Calculated properties

crystal & space group & theory & work of adhesion W$_{ad}$ on GaN(10−10) (r2SCAN+rVV10) [J m-2] & adhesion-to-cohesion ratio for contact with GaN(10−10) at the r²SCAN-rVV10 level \\
\hline
ScCu$_{2}$ & I4/mmm & r²SCAN+rVV10 & 2.82 & 0.68 \\